At the r2SCAN level, rhombohedral CdAlSbSe (R3m) shows a bulk modulus B_0 of 53 GPa.
At the r2SCAN+rVV10 level, NaCl-type SrO shows a shear modulus G of 61 GPa and a modulus of elasticity of 152 GPa. As measured, it has a shear modulus of 58.7 GPa and a Young's modulus of 143 GPa (cubic, polycrystal, 293 K).
According to r2SCAN+DMFT at 600 K with a fixed double counting, paramagnetic, MgZn2-type ScFe2 has a DMFT bandgap E_g in the PM phase of 0.0 eV, a maximum DMFT instantaneous local moment √⟨m_z²⟩ of 2.00 Bohr magnetons and a local magnetic moment at long times in dynamical mean-field theory of 0.92 Bohr magnetons.
At the r2SCAN level, HT-clinoenstatite MgSiO3 (110) shows a surface formation energy of 1.05 J m-2.